Simulation summary

* MgBe2N2 (#164): DFT-r2SCAN mean linear thermal expansion coefficient at room temperature within the full quasi-harmonic approximation (r2SCAN) 8.3 ppm/°C, degree of cancellation of the positive thermal expansivity contribution by negative-γ phonon modes at room temperature (r2SCAN meta-GGA) 0.00 %, lowest linear thermal expansion coefficient in any direction at room temperature (r2SCAN) 7.9 ppm/°C, maximum coefficient of linear thermal expansion in any direction at room temperature (r2SCAN) 8.4 ppm/°C
* LaRuOsSi2 (#119): DFT-r2SCAN mean linear thermal expansion coefficient at room temperature within the full quasi-harmonic approximation (r2SCAN) 7.5 ppm/°C, degree of cancellation of the positive thermal expansivity contribution by negative-γ phonon modes at room temperature (r2SCAN meta-GGA) 0.00 %, lowest linear thermal expansion coefficient in any direction at room temperature (r2SCAN) 4.7 ppm/°C, maximum coefficient of linear thermal expansion in any direction at room temperature (r2SCAN) 12.0 ppm/°C